compound & symmetry & system & method & relaxation volume (charge 0) [Å³] & slope of the formation energy with tensile biaxial strain in the (001) plane (charge 0) [meV/%] & slope of the formation energy with tensile strain under uniaxial stress along [110] (charge 0, minimum over orientations) [meV/%] & slope of the formation energy with tensile strain under uniaxial stress along [110] (charge 0, maximum over orientations) [meV/%] \\
\hline
C & Fd$\bar{3}$m & substitutional B impurity next to a substitutional N impurity, in its lowest form at each charge & hybrid DFT (HSE06) & 1.0 & -54 & -29 & -25 \\